1. hexagonal MoSe2 (2H, P63/mmc) with 6.25% Te occupancy of the Se site (2.0×10²¹ Te atoms/cm³), bulk van der Waals crystal, ordered neutral dopants, lattice fixed at undoped-host r2SCAN+rVV10 values, 3m site: r2SCAN+rVV10 (remark: not checked against measurements) mean nearest-neighbor distance of Te 2.696 Å, displacement of Te from the lattice site 0.17 Å, mean nearest-neighbor distance of the replaced atom in the undoped host 2.530 Å
2. GaSb (F-43m) at a substitutional Te doping level of 2.7×10²⁰ cm⁻³ (Sb-site dopant fraction x = 1.56%), neutral dopant in a periodic supercell, lattice parameters fixed at undoped r2SCAN+rVV10 values, -43m site symmetry: r2SCAN meta-GGA (remark: not checked against measurements) mean nearest-neighbor distance of Te 2.744 Å, displacement of Te from the lattice site 0.00 Å, mean nearest-neighbor distance of the replaced atom in the undoped host 2.643 Å
3. GaP (F-43m) at a substitutional Te doping level of 7.7×10²⁰ cm⁻³ (P-site dopant fraction x = 3.12%), periodic dopant array, charge state q = 0, cell fixed to the undoped r2SCAN lattice, local symmetry -43m: r2SCAN meta-GGA (remark: not checked against measurements) mean nearest-neighbor distance of Te 2.634 Å, displacement of Te from the lattice site 0.00 Å, mean nearest-neighbor distance of the replaced atom in the undoped host 2.361 Å